First-principles data

When Cu2Se2TeTi in Imm2 (+3% biaxial strain in the (001) plane, other dimensions held) is calculated with mBJ, the computed E_gap is 0.59 eV. When HfZr2Pt4Ge4 in Immm (on the lattice of HfZr2Ni4Ge4) is calculated with HISS, the computed E_gap is 0.00 eV. We ran DFT-HSE06 on Ag2Al2S3Te in C2 (+1.6% uniaxial strain along [001]) and found that its computed E_gap is 2.61 eV. When MoTi in Pmmn is calculated with DFT-PBEsol, the computed E_gap is 0.00 eV.